Formula	Space group	Theory	Density ρ [g/cc]	Energy relative to the most stable decomposition products [meV/atom]
MnIn2O4	Fd-3m	r2SCAN+U	6.25	-6